Computed values

At the DFT-r2SCAN level, Rh2Pt4In7Sn [Pm, #6] (+0.8% uniaxial deformation along [100]) shows a longest center-to-vertex distance in the Rh coordination polyhedron of 2.777 Å and an avg. transverse strain εT of -0.335 %.